LDA on r2SCAN geometries run on InP (F4̄3m), three-layer twin on (111), upper and lower faces combined finished: electron potential energy discontinuity at the fault, positive if higher on the cation-face side = 0.016 eV
LDA on r2SCAN geometries run on GaN (P6₃mc), (0001) I2 intrinsic stacking fault, normal strain of −3% across the plane (negative = compressive), σ_⊥ held at the resulting value and its work included finished: electron potential energy discontinuity at the fault, positive if higher on the cation-face side = -0.261 eV
PBEsol on r2SCAN geometries run on CSi (F4̄3m), intrinsic-type stacking fault on the (111) plane finished: electron potential energy discontinuity at the fault, positive if higher on the cation-face side = 0.243 eV
LDA on r2SCAN geometries run on AsIn (F4̄3m), coherent (111) twin boundary, ortho-twin, ε_∥ = −2% (biaxial) finished: electron potential energy discontinuity at the fault, positive if higher on the cation-face side = 0.001 eV